Calculated properties

Formula  Space group  System  Functional  Remark  Result
monoclinic Ba$_{3}$Sr(100) slab  C2/m  d$_{slab}$ = 9.2 Å  vdW-DF  -  mean density of states in a window of roughly ±0.2 eV centred on E$_{F}$ 1.074 states/eV per atom
Ca2Au2Zn  P4/mbm  (100) surface, 7.3 Å film  MS0  doubtful  mean density of states in a window of roughly ±0.2 eV centred on E$_{F}$ 0.616 states/eV per atom
rhombohedral YAgAl$_{4}$Ge$_{2}$(10$\bar{1}$0) slab  R$\bar{3}$m  d$_{slab}$ = 6.1 Å  DFT-PBEsol  -  mean density of states in a window of roughly ±0.2 eV centred on E$_{F}$ 0.478 states/eV per atom
cubic WPt$_{12}$(001) slab  Im$\bar{3}$  d$_{slab}$ = 3.7 Å  hybrid DFT (HSE06)  -  mean density of states in a window of roughly ±0.2 eV centred on E$_{F}$ 0.901 states/eV per atom
CaNiAgGe  P4/nmm  -  DFT-PBEsol  -  mean density of states in a window of roughly ±0.2 eV centred on E$_{F}$ 0.623 states/eV per atom; G$_{Hill}$ 15.83 GPa; polycrystalline Young's modulus (Hill) 43.54 GPa; C$_{11}$ 96.64 GPa; C$_{12}$ 39.78 GPa; C$_{13}$ 50.39 GPa
tetragonal Fe$_{3}$Co$_{2}$Pd(110) slab  P4/mmm  d$_{slab}$ = 7.7 Å  DFT-PBEsol  -  mean density of states in a window of roughly ±0.2 eV centred on E$_{F}$ 0.834 states/eV per atom; spin polarisation in the vicinity of the Fermi level -56.95 %; max. atomic spin moment m$_{s}$ 2.953 μB
Ag2Cu7  P-31m  (11-20) surface, 9.1 Å film  r²SCAN+D3(BJ)-ATM  -  mean density of states in a window of roughly ±0.2 eV centred on E$_{F}$ 0.306 states/eV per atom
Nb$_{5}$Al$_{3}$  -  thin film exposing the (101) face, approx. thickness 11 Å, Ta instead of the outermost Nb  SCAN+rVV10  -  mean density of states in a window of roughly ±0.2 eV centred on E$_{F}$ 0.824 states/eV per atom
trigonal LaAuAs(11$\bar{2}$0) slab  P3m1  d$_{slab}$ = 8.8 Å  hybrid DFT (HSE06)  -  mean density of states in a window of roughly ±0.2 eV centred on E$_{F}$ 0.229 states/eV per atom
monoclinic NbW$_{2}$MoS$_{8}$  Pm  free-standing 2D crystal, 2-layer  HSE06+D3(BJ)  -  mean density of states in a window of roughly ±0.2 eV centred on E$_{F}$ 0.197 states/eV per atom
monoclinic Rh$_{2}$Cu$_{5}$(110) slab  C2/c  d$_{slab}$ = 8.3 Å  mBEEF  -  mean density of states in a window of roughly ±0.2 eV centred on E$_{F}$ 0.924 states/eV per atom
BaLaAu4  I-4m2  (100) surface, 6.3 Å film  DFT (r2SCAN)  doubtful  mean density of states in a window of roughly ±0.2 eV centred on E$_{F}$ 0.502 states/eV per atom
Sc$_{3}$Ga  -  thin film exposing the (10$\bar{1}$0) face, approx. thickness 11 Å, Fe instead of the outermost Sc  hybrid DFT (HSE06)  -  mean density of states in a window of roughly ±0.2 eV centred on E$_{F}$ 0.452 states/eV per atom; spin polarisation in the vicinity of the Fermi level 6.57 %; max. atomic spin moment m$_{s}$ 3.162 μB
tetragonal Ca$_{4}$Mg(110) slab  I4/m  d$_{slab}$ = 20.3 Å  rev-vdW-DF2  -  mean density of states in a window of roughly ±0.2 eV centred on E$_{F}$ 1.363 states/eV per atom
tetragonal NpAsS(100) slab  P4/nmm  d$_{slab}$ = 3.8 Å  DFT (LDA)  -  mean density of states in a window of roughly ±0.2 eV centred on E$_{F}$ 2.791 states/eV per atom; spin polarisation in the vicinity of the Fermi level 96.55 %; max. atomic spin moment m$_{s}$ 3.266 μB
orthorhombic BaSr$_{2}$RhO$_{5}$(010) slab  Immm  d$_{slab}$ = 11.9 Å  DFT (r2SCAN)  -  mean density of states in a window of roughly ±0.2 eV centred on E$_{F}$ 0.183 states/eV per atom; spin polarisation in the vicinity of the Fermi level -88.66 %; max. atomic spin moment m$_{s}$ 0.770 μB
hexagonal Sc$_{3}$PtGa$_{2}$Al$_{3}$(10$\bar{1}$0) slab  P$\bar{6}$2m  d$_{slab}$ = 11.5 Å  HSE12  -  mean density of states in a window of roughly ±0.2 eV centred on E$_{F}$ 0.385 states/eV per atom
NbWMo4  Cmm2  (010) surface, 4.5 Å film  hybrid DFT (HSE06)  -  mean density of states in a window of roughly ±0.2 eV centred on E$_{F}$ 0.701 states/eV per atom
orthorhombic Ti$_{3}$GeC(110) slab  Cmcm  d$_{slab}$ = 9.1 Å  hybrid DFT (HSE06)  -  mean density of states in a window of roughly ±0.2 eV centred on E$_{F}$ 0.528 states/eV per atom
hexagonal ZrRh$_{3}$Ge$_{2}$(10$\bar{1}$0) slab  P6$_{3}$/mmc  d$_{slab}$ = 7.3 Å  hybrid DFT (HSE06)  -  mean density of states in a window of roughly ±0.2 eV centred on E$_{F}$ 0.443 states/eV per atom
tetragonal SrIrBN(100) slab  P4/nmm  d$_{slab}$ = 5.6 Å  optB88-vdW  -  mean density of states in a window of roughly ±0.2 eV centred on E$_{F}$ 0.358 states/eV per atom
Mg$_{3}$Zn$_{2}$In  -  thin film exposing the (110) face, about 9 Å thick, orientation given in the ordered crystal's axes, with lithium in place of the outermost magnesium  SG4  -  mean density of states in a window of roughly ±0.2 eV centred on E$_{F}$ 0.355 states/eV per atom
tetragonal ScNbGe(001) slab  P4/nmm  d$_{slab}$ = 22.1 Å  DFT-PBEsol  -  mean density of states in a window of roughly ±0.2 eV centred on E$_{F}$ 0.914 states/eV per atom
hexagonal Ta$_{4}$AuC$_{2}$As(11$\bar{2}$0) slab  P$\bar{6}$m2  d$_{slab}$ = 8.1 Å  r²SCAN+SOC  -  mean density of states in a window of roughly ±0.2 eV centred on E$_{F}$ 0.527 states/eV per atom